Calculated properties

Q: What does PET-OMat-S+D3(BJ) (machine-learned potential) give for V_Se^{0} (site 3 of 4) in WMo3Se8 (P-6m2) (36-atom simulation cell, with respect to the elemental phases)?
A: The formation energy is 3.3 eV.

Task: estimate the PBEsol+D3(BJ) result for S_Te^{0} in Al4TeSeS2 (P3m1) (72-atom simulation cell, with respect to the elemental phases) (remark: doubtful: it includes the strain energy of another functional's geometry).
Answer: formation energy -1.8 eV

Q: What does PBEsol give for a neutral C vacancy in TiC (P63/mmc) (32-atom cell, C-rich)?
A: The formation energy is 1.7 eV.

Q: What does PBE give for a neutral O interstitial in AuAg (R-3m) (32-atom cell, Ag-rich) (remark: doubtful)?
A: The formation energy is 1.1 eV.